Calculated properties

Compound	Case	Functional	Remark	Result
gaseous Ta(NtBu)	name: (tert-butylimido)tantalum	CCSD(T)//ωB97X-D3(BJ)	not checked against measurements; spin-contaminated	vertical electron affinity 0.35 eV; adiabatic electron affinity 0.50 eV; anion vertical detachment energy 0.53 eV
gaseous SnBr3I	name: tribromoiodotin	CCSD(T)//ωB97X-D3(BJ)	not checked against measurements; probably a little low, as the bonds to iodine come out too short	vertical electron affinity 1.59 eV; anion vertical detachment energy 3.30 eV
gaseous NbOCl2	name: dichlorooxoniobium	ωB97M-V//ωB97X-D3(BJ)	not checked against measurements; spin-contaminated	vertical electron affinity 1.89 eV
gaseous Ir(NO)	name: nitrosyliridium	PBE0-D3(BJ)//ωB97X-D3(BJ)	not checked against measurements	vertical electron affinity 1.40 eV; adiabatic electron affinity 1.49 eV; anion vertical detachment energy 1.79 eV
gaseous GaHI	name: hydridoiodogallium	ωB97M-V//ωB97X-D3(BJ)	not checked against measurements; probably a little low, as the bonds to iodine come out too short	vertical electron affinity 1.56 eV; anion vertical detachment energy 2.60 eV
gaseous MoCp(CO)2	name: dicarbonyl(cyclopentadienyl)molybdenum	B2GP-PLYP-D3(BJ)//ωB97X-D3(BJ)	not checked against measurements	vertical electron affinity 1.61 eV; adiabatic electron affinity 1.86 eV
gaseous FeF2	name: iron difluoride	B2GP-PLYP-D3(BJ)//ωB97X-D3(BJ)	not checked against measurements; spin-contaminated	vertical electron affinity 1.18 eV; adiabatic electron affinity 1.22 eV; anion vertical detachment energy 1.30 eV
gaseous Cr(CO)3	name: tricarbonylchromium	CCSD(T)//ωB97X-D3(BJ)	not checked against measurements; a ground state's spin is unsure	vertical electron affinity 1.14 eV; adiabatic electron affinity 1.33 eV; anion vertical detachment energy 1.37 eV
gaseous PtF5	name: platinum pentafluoride	ωB97M-V//ωB97X-D3(BJ)	not checked against measurements	vertical electron affinity 5.62 eV; adiabatic electron affinity 5.90 eV; anion vertical detachment energy 6.23 eV
gaseous RuS2	name: ruthenium disulfide	CCSD(T)//ωB97X-D3(BJ)	not checked against measurements; a ground state's spin is unsure	vertical electron affinity 2.23 eV; adiabatic electron affinity 2.46 eV; anion vertical detachment energy 2.79 eV
gaseous RuOF4	name: tetrafluorooxoruthenium	B2GP-PLYP-D3(BJ)//ωB97X-D3(BJ)	not checked against measurements	vertical electron affinity 3.03 eV
gaseous Fe(OAc)2	name: bis(acetato)iron	B2GP-PLYP-D3(BJ)//ωB97X-D3(BJ)	not checked against measurements; spin-contaminated; an electronic state is unsure	vertical electron affinity -0.23 eV
gaseous NiI(NH2)	name: amidoiodonickel	B2GP-PLYP-D3(BJ)//ωB97X-D3(BJ)	not checked against measurements; probably a little low, as the bonds to iodine come out too short	vertical electron affinity 2.72 eV; anion vertical detachment energy 2.79 eV
gaseous GaH2I	name: dihydridoiodogallium	B2GP-PLYP-D3(BJ)//ωB97X-D3(BJ)	not checked against measurements; probably a little low, as the bonds to iodine come out too short	vertical electron affinity 0.32 eV; anion vertical detachment energy 1.79 eV
gaseous ScCl2I	name: dichloroiodoscandium	CCSD(T)//ωB97X-D3(BJ)	not checked against measurements; probably a little low, as the bonds to iodine come out too short	vertical electron affinity 1.65 eV; anion vertical detachment energy 2.14 eV
gaseous Ni(acac)2	name: bis(acetylacetonato)nickel	B2GP-PLYP-D3(BJ)//ωB97X-D3(BJ)	not checked against measurements; the double hybrid and the other functionals disagree; a ground state's spin is unsure	vertical electron affinity 1.26 eV; adiabatic electron affinity 1.59 eV
gaseous GaMeI	name: iodo(methyl)gallium	ωB97M-V//ωB97X-D3(BJ)	not checked against measurements; probably a little low, as the bonds to iodine come out too short	vertical electron affinity 1.49 eV; anion vertical detachment energy 2.50 eV
gaseous MnCl(CO)4	name: tetracarbonylchloromanganese	B2GP-PLYP-D3(BJ)//ωB97X-D3(BJ)	not checked against measurements; spin-contaminated	vertical electron affinity 1.34 eV; adiabatic electron affinity 1.92 eV; anion vertical detachment energy 2.13 eV
gaseous HfI2	name: hafnium diiodide	ωB97M-V//ωB97X-D3(BJ)	not checked against measurements; spin-contaminated; probably a little low, as the bonds to iodine come out too short	vertical electron affinity 1.34 eV; anion vertical detachment energy 1.49 eV
gaseous WFCl5	name: pentachlorofluorotungsten	ωB97M-V//ωB97X-D3(BJ)	not checked against measurements; far from the other functionals	vertical electron affinity 4.18 eV; adiabatic electron affinity 4.42 eV; anion vertical detachment energy 4.61 eV
gaseous CoI	name: cobalt monoiodide	CCSD(T)//ωB97X-D3(BJ)	not checked against measurements; probably a little low, as the bonds to iodine come out too short	vertical electron affinity 1.45 eV
gaseous WI	name: tungsten monoiodide	CCSD(T)//ωB97X-D3(BJ)	not checked against measurements; includes a large, rough spin-orbit shift; probably a little low, as the bonds to iodine come out too short	vertical electron affinity 1.67 eV
gaseous SnHI	name: hydridoiodotin	r²SCAN-D4//ωB97X-D3(BJ)	not checked against measurements; probably a little low, as the bonds to iodine come out too short	vertical electron affinity 1.49 eV; anion vertical detachment energy 1.69 eV
gaseous Mo(CO)	name: carbonylmolybdenum	r²SCAN-D4//ωB97X-D3(BJ)	not checked against measurements; not a one-electron transition, so may not be a spectrum's first strong band	vertical electron affinity 0.74 eV
gaseous OsI2	name: osmium diiodide	B2GP-PLYP-D3(BJ)//ωB97X-D3(BJ)	not checked against measurements; probably a little low, as the bonds to iodine come out too short	vertical electron affinity 2.81 eV; anion vertical detachment energy 2.89 eV
gaseous W(CO)5(NH3)	name: amminepentacarbonyltungsten	ωB97M-V//ωB97X-D3(BJ)	not checked against measurements	vertical electron affinity 0.52 eV; adiabatic electron affinity 0.69 eV; anion vertical detachment energy 0.79 eV
gaseous TiH4	name: titanium tetrahydride	B2GP-PLYP-D3(BJ)//ωB97X-D3(BJ)	not checked against measurements	vertical electron affinity 1.24 eV; adiabatic electron affinity 1.63 eV; anion vertical detachment energy 1.83 eV
gaseous SiCl2I2	name: dichlorodiiodosilane	B2GP-PLYP-D3(BJ)//ωB97X-D3(BJ)	not checked against measurements	vertical electron affinity 0.23 eV; adiabatic electron affinity 1.47 eV; anion vertical detachment energy 2.66 eV
gaseous CrO2	name: chromium dioxide	PBE0-D3(BJ)//ωB97X-D3(BJ)	not checked against measurements	vertical electron affinity 2.37 eV; adiabatic electron affinity 2.51 eV; anion vertical detachment energy 2.63 eV
gaseous RuBr	name: ruthenium monobromide	r²SCAN-D4//ωB97X-D3(BJ)	not checked against measurements; includes a large, rough spin-orbit shift; not a one-electron transition, so may not be a spectrum's first strong band	vertical electron affinity 1.47 eV; anion vertical detachment energy 1.62 eV
gaseous MoCl2Br3	name: tribromodichloromolybdenum	CCSD(T)//ωB97X-D3(BJ)	not checked against measurements	vertical electron affinity 3.53 eV; adiabatic electron affinity 4.23 eV; anion vertical detachment energy 4.24 eV
gaseous Nb(NMe2)	name: (dimethylamido)niobium	B2GP-PLYP-D3(BJ)//ωB97X-D3(BJ)	not checked against measurements; spin-contaminated	vertical electron affinity 0.43 eV; adiabatic electron affinity 0.47 eV; anion vertical detachment energy 0.48 eV